Simulation summary

α-cristobalite SiO2(101) with 4.9 single silanols per nm², band of the Si-O stretch of OH bonded to Si (the lower in wavenumber of 2 such; one mode per cell) at the reacting site after the step O-H* + SiMe2(NMe2)2 → O-SiMe(NMe2)2* + CH4, 1.6 nm² cell by r²SCAN+rVV10 (remark: the product may have lower forms) → mean length of the stretching bonds 1.632 Å, Cartesian force constant between the bond's two atoms (along the bond) 25.6 eV/Å²